Computed values

Within DFT-PBEsol, B on Ge's site next to Sb on Ge's site in diamond-cubic Ge (Fd-3m) (at the measured lattice, charge 0, C3v symmetry) is found to have a mean B–Ge distance over 3 neighbors of the defect B atom in a 64-site cell with one k-point of 2.129 Å.